Simulation summary

Cl substituting for Al at the Σ11 (113)[1-10] symmetric tilt grain boundary in L12 Al3Sc, with 0.9 solute atoms per square nanometre | r2SCAN meta-GGA | min. Cl-Sc interatomic distance, d_min 2.50 Å | min. Cl-Al interatomic distance, d_min 3.08 Å | net atomic charge of the Cl solute from Bader analysis -0.93 e | grain boundary expansion relative to the clean boundary, measured along the boundary normal 0.07 Å